DFT results

## Cs6OBrCl3 [R-3c, no. 167]
revPBE+D3(BJ) results
remark: doubtful: it includes the strain energy of another functional's geometry
mixing enthalpy with respect to R-3c Cs6OCl4 and R-3c Cs6OBr4: 4.669 meV per atom

## Cs12O2Br5Cl3 [R32, no. 155]
PBE results
remark: doubtful: it includes the strain energy of another functional's geometry
mixing enthalpy with respect to R-3c Cs6OCl4 and R-3c Cs6OBr4: 5.581 meV per atom